InRh8Ca3 (R3m, rhombohedral) was studied in GGA-PBEsol, where its N(E) within ~0.4 eV of E_F equals 1.035 states/eV per atom. Within MACE-MPA-0 (machine-learned potential), a neutral vacancy on the P sublattice (next to 3 Ga and 1 In) in ordered In0.5Ga0.5P (P3m1, trigonal) (pure-element reservoirs, 36-atom supercell) is found to have an energy of formation of 2.35 eV. Within HSE06 hybrid DFT, the (110) surface of BaCaZnIn (F-43m) (11.1 Å film) is found to have a work function Φ of 2.82 eV. Ag2Zn3Ga2 (C2/m) was studied in r2SCAN+SOC, where its N(E) within ~0.2 eV of E_F equals 0.275 states/eV per atom. A (010)-oriented surface of AgPt (Pmmn, orthorhombic) (film 9.4 angstroms in thickness) was studied in DFT-LDA (remark: doubtful: the cells may differ in a second way, such as a distortion that only some of them made, so their differences needn't come from the stated change), where its work function Φ equals 5.46 eV. A (010)-oriented surface of SnPb4S4Se (Imm2, orthorhombic) (film 8.9 angstroms in thickness) was studied in HISS+SOC, where its computed energy band gap equals 1.08 eV. Within SevenNet-l3i5 (machine-learned potential), CrLiSe2 (R-3m, rhombohedral) (remark: without LO-TO splitting) is found to have a highest Γ-point phonon frequency of 268 cm^-1. Neutral Te on the S site (next to 3 Hf) in SnHfS2Te2 (P3m1, trigonal) (pure-element reservoirs, 24-atom supercell) was studied in N12 (remark: doubtful: it includes the strain energy of another functional's geometry), where its energy of formation equals 1.04 eV. A (100)-oriented surface of CdK2Cl4 (C2/m, monoclinic) (film 5.7 angstroms in thickness) was studied in HSE06 hybrid DFT, where its specific surface energy equals 0.22 J m-2. Within GGA-PBEsol, a (100)-oriented surface of Fe2SrNAs (Cmcm, orthorhombic) (film 7.7 angstroms in thickness) is found to have an avg. NN distance r_NN of 2.033 angstrom, a height difference between the highest and lowest nuclei in the film of 6.046 angstrom and a shortest interatomic distance of 1.695 angstrom. Within mBEEF, a (10-10)-oriented surface of AuRb2Cl (R-3m, rhombohedral) (film 8.1 angstroms in thickness) is found to have an ionisation energy of 3.34 eV. Within SevenNet-0 (machine-learned potential), Co4Nb2VHf5 (I4/mmm, tetragonal) is found to have an incompressibility of 155 GPa. Ge substituting for Ti in C15 TiCo2 (Fd-3m) (1 in 8) was studied in r2SCAN meta-GGA, where its N(E) within ~0.4 eV of E_F equals 1.002 states/eV per atom, its DOS spin polarization near E_F equals -35.06 %, its total spin magnetic moment of the cell equals 17.08 μB and its largest atomic spin magnetic moment equals 1.548 μB. Within HSE06 hybrid DFT, Ca4SnGeTe6 (C2/m) is found to have an incompressibility of 42 GPa. TiVO4 (C2221) was studied in HSEsol (remark: doubtful), where its computed energy band gap equals 1.34 eV. Zr5TaRu8AlGa (P2/m) was studied in r2SCAN meta-GGA, where its heat of formation equals -0.72 eV/atom.